| Crystal | Symmetry | Method | Softest optical mode frequency at q = 0 (negative if unstable) [cm^-1] |
|---|---|---|---|
| RuTaC2 | P4/mmm | PBE | -117.8 |